First-principles data

We ran GGA-PBE on CsCl-type BeCo and found that its net magnetic moment μ is 0.17 Bohr magnetons per atom.

When Sc3In2Al3N8 [Cm] is calculated with SCAN, the harmonic mean of the directional hole effective masses is 0.522 mₑ.

We ran EAM (force field) on CoCu3 [Pm-3m] and found that its frequency of the lowest Γ-point optical mode (negative values denote imaginary frequencies) is 178.8 cm⁻¹.

We ran PET-OMAD-S (machine-learned potential) on trigonal ordered TiS0.5Se1.5 [P3m1] (remark: doubtful: it includes the strain energy of another functional's geometry) and found that its heat of formation is -1.20 eV/atom.

We ran DFT-LDA on tetragonal ordered Ba0.5Ca0.5HfO3 [P4/mmm] and found that its compression modulus is 187 GPa.

We ran DFT-LDA on monoclinic ordered GeS0.5Se0.25Te0.25 [Pm] ((001)-plane biaxial strain: +1%) and found that its CBM effective mass is 0.23 mₑ.

We ran RPBE on hexagonal Ti [P6/mmm] and found that its N(E) within ~0.2 eV of EF is 0.939 states/eV per atom and its mean Fermi velocity ⟨vF⟩ is 2.140 10⁵ m/s.

We ran GGA-PBEsol on trigonal Li6Sn5Al [P3m1] and found that its N(E) within ~0.4 eV of EF is 0.344 states/eV per atom.

We ran WC on monoclinic ZrPt3Si4 [Pm] ((001)-plane biaxial strain: +3%) and found that its N(E) within ~0.2 eV of EF is 0.483 states/eV per atom.

We ran MACE-MPA-0 (machine-learned potential) on rhombohedral ordered In0.25Ga0.75Sb [R3m] and found that its frequency of the lowest Γ-point optical mode (negative values denote imaginary frequencies) is 33.92 cm⁻¹.

When CsRbMg2Cl6 [P-6m2] (-2% biaxial strain in the (0001) plane) is calculated with GGA-PBE, the volume per atom is 28.0 Å³/atom.

When breithauptite (NiSb) [P63/mmc] is calculated with LAK, the calculated Eg is 0.00 eV.

When rhombohedral ordered Sn0.9Si0.1 [R3m] is calculated with GGA-PBE (remark: doubtful), the N(E) within ~0.2 eV of EF is 0.062 states/eV per atom.

When monoclinic ScGaAl4N6 [Cm] is calculated with rev-vdW-DF2, the volume per atom is 11.3 Å³/atom.

When rhombohedral ordered CdS0.6Se0.4 [R3m] ((0001)-plane biaxial strain: -1%) is calculated with GGA-PBEsol, the frequency of the lowest Γ-point optical mode (negative values denote imaginary frequencies) is 24.36 cm⁻¹.

When Ga4Al2P3As3 [Cm] is calculated with GGA-PBEsol, the calculated min. direct gap is 1.010 eV.

We ran PBE+D3(BJ) on trigonal ordered GaSe0.875S0.125 [P3m1] (pressure: 1 GPa) and found that its unit-cell edge length a is 3.738 angstrom, its cell length c is 31.01 angstrom, its ρ_calc is 5.056 g/cm³, its average nearest-neighbour interatomic distance is 2.445 angstrom, its distance from gallium to the closest atom in its first coordination shell is 2.390 angstrom and its largest Ga–ligand distance in the first coordination shell is 2.469 angstrom.

We ran GGA-PBE on tetragonal HgBe4Te5 [I-4] and found that its CBM effective mass is 1.08 mₑ.

When cubic Sr2HfGeO6 [Fm-3m] is calculated with GGA-PBEsol, the frequency of the lowest Γ-point optical mode (negative values denote imaginary frequencies) is -96.05 cm⁻¹ and the direction-averaged optical dielectric constant is 4.329.

When trigonal Ga3B3N5As [P3m1] (pressure: 0.5 GPa) is calculated with r2SCAN meta-GGA, the N(E) within ~0.4 eV of EF is 0.108 states/eV per atom.

When orthorhombic ordered Sn0.5Si0.5O2 [Cmmm] is calculated with GW (G₀W₀@PBE), the calculated min. direct gap is 3.779 eV.

We ran DFT-LDA on GeBiSbS4 [R3m] (+2% biaxial strain in the (0001) plane) and found that its harmonic mean of the directional hole effective masses is 0.204 mₑ, its energy difference ΔE with respect to the unstrained lattice is 5.887 meV atom⁻¹ and its mean in-plane stress σ∥ (positive = tensile) is 2.095 GPa.

We ran GGA-PBE on HfZrN [Cmmm] (-3.6% biaxial strain in the (100) plane) (remark: doubtful) and found that its energy difference ΔE with respect to the unstrained lattice is 57.44 meV atom⁻¹.

When tetragonal In2AsN [P-4m2] (-3% equibiaxial strain in (001), other strain components zero) is calculated with r2SCAN+rVV10, the calculated Eg is 0.00 eV.